Computed values

When the (100) surface of BaSc2Bi2S (space group P4/mmm) (ending in half a plane of BaScS over ScBi2) is calculated with r²SCAN+rVV10, the surface energy is 0.8 J/m2.
When Mo_Sb in Ba₄Sb₆O₁₉ (space group I23, no. 197) is calculated with HSE06, the transition level above valence band (+1/0) is 1.41 eV and the transition level below conduction band (+1/0) is 1.37 eV.
When antifluorite Be₂C is calculated with r²SCAN with HSE06 band edges, the p type limit above valence band is -0.83 eV and the n type limit below conduction band is 0.34 eV.
We ran r2SCAN on neutral V_Cu in epsilon1-Cu₃Ge (Wyckoff position 2a at (0.25, 0.25, 0.16), Cu-rich limit) and found that its unrelaxed formation energy is 0.45 eV and its change of net moment is 0.0 μB.